Calculated properties

Task: estimate the DFT-r2SCAN result for LaCuNb2O7Br in P4/mmm.
Answer: volume 15 Å³/atom

Q: What does DFT-r2SCAN give for La5PAs4 in Immm?
A: The volume is 29 Å³/atom.